optB86b-vdW run on FeNi6Ge (P4/mmm), substitutional Pt impurity at the Fe site (Pt_Fe), 1 of 4 replaced (remark: doubtful: it includes the strain energy of another functional's geometry) finished: substitution energy = 0.3 eV
PBEsol run on ordered Ta0.625Nb0.375C (R-3m), substitutional O impurity at the C site (O_C) (site 1 of 4), O doping level: 12.5% finished: density of states within about 0.4 eV of the Fermi level = 0.354 states/eV per atom
LDA run on Sc3Ru2Cu (P4/mmm), (110) face, 9.1 Å thick film finished: calculated band gap = 0.0 eV
HSEsol run on WPtAu (P4/nmm), (100) surface, 5.5 Å film (remark: doubtful: it includes the strain energy of another functional's geometry) finished: surface energy = 2.2 J/m2
HSE06 run on Cs2MnSnTe4 (Fddd), (001) surface, 6.3 Å film finished: electron affinity = 2.9 eV
PBEsol+DMFT run on ZrCo5 (F-43m), neutral vacancy on the Co sublattice (V_Co) (16-fold site), calculated in a cell of 24 atoms finished: largest lasting moment of a d shell in the paramagnet = 1.556 μB, largest instantaneous moment of a d shell = 1.844 μB
r2SCAN run on Nb2BGe (P6_3/mmc), neutral vacancy on the Ge sublattice (V_Ge), calculated in a cell of 32 atoms finished: mean outward shift of the defect site's first shell of neighbours = -0.032 Å, largest shift of a host atom = 0.084 Å
PBEsol run on CsMo3Te3 (P6_3/m) finished: volume = 29 Å³/atom
PBEsol run on K5RbBr6 (Cm) finished: static dielectric constant = 5
SCAN+rVV10 run on BaGe7As12 (R-3) (remark: doubtful: it includes the strain energy of another functional's geometry) finished: formation energy = -0.2 eV/atom
WC run on Fe3CoNi, (11-20) film, thickness: approx. 7 Å (remark: not the ground state) finished: net magnetic moment = 2.1 μB/atom
v2-sregTM run on Ba2NiO4 (I4/mmm), substitutional K impurity at the Ba site (K_Ba), K doping level: 25% finished: density of states within about 0.4 eV of the Fermi level = 0.789 states/eV per atom, spin polarisation near the Fermi level = -51.19 %, net spin moment of the cell = 2.677 μB, largest spin moment on one atom = 0.635 μB
HSE06 run on WNi7 (P-6m2), substitutional Pt impurity at the Ni site (Pt_Ni) (site 2 of 3), 1 of 21 replaced finished: density of states within about 0.4 eV of the Fermi level = 0.575 states/eV per atom
HISS run on HfAu2Al (P6_3/mmc), (10-10) face, 3.8 Å thick film finished: work function = 4.1 eV
HSE06 run on scheelite calcium wolframate finished: lattice constant a = 5.262 Å, lattice constant c = 11.41 Å; vs experiment: a = 5.257, c = 11.372 Å (scheelite)
HSE06 run on Sc5BiTe4 (Immm), (010) surface, 5.8 Å film (remark: doubtful: it includes the strain energy of another functional's geometry) finished: surface energy = 0.2 J/m2
PBEsol run on ScNi2Ge2 (I4/mmm), (100) face, 3.9 Å thick film finished: surface energy = 1.5 J/m2
sX-LDA run on BaPt2P3 (P2_1/c) finished: calculated band gap = 0.4 eV
PBEsol run on Mo8Ru (I4/mmm), (110) face, 6.6 Å thick film finished: density of states within about 0.2 eV of the Fermi level = 1.252 states/eV per atom
LDA run on Ta2W3Mo2, (10-11) film, roughly 11 angstroms thick, using the ordered phase's crystallographic axes, outermost tantalum atoms replaced by niobium finished: density of states within about 0.2 eV of the Fermi level = 0.728 states/eV per atom
r2SCAN+D3(BJ)-ATM run on BaLa2Te4 (Cmcm), substitutional As impurity at the Te site (As_Te) (next to 2 Ba and 2 La), 1 of 16 replaced finished: net spin moment of the cell = 1 μB, largest spin moment on one atom = 0.570 μB
HSE06 run on HgZn2S3, (11-20) film, about 8 Å thick (on the ordered crystal's own axes), with Se for the outermost S finished: ionization energy = 6.4 eV
HSE06 run on stannic sulfide (SnS2) (I-42d), (110) face, 10.1 Å thick film finished: calculated smallest direct gap = 2.726 eV; vs experiment: bulk SnS2 (CdI2 type (C6), P-3m1): smallest direct gap 2.88 eV (direct transition, optical absorption)
PBEsol run on RaMnTeO6 (P312), neutral vacancy on the O sublattice (V_O), 27-atom host supercell, chemical potentials taken from the elemental phases (remark: doubtful: the cell isn't fully relaxed) finished: formation energy = 2.9 eV